LDA on r2SCAN+rVV10 geometries gives a free-standing rutile (P42/mnm) TiO2(110) slab with 6 cation layers (2×1 cell, bare, doped with 1 Zr for Ti per 38 Å² cell, dopants in the outermost cation layer) (remark: the same calculation in r2SCAN+rVV10 missed its lab check) a segregation energy from the film's middle (negative if favorable) of 0.046 eV per Zr.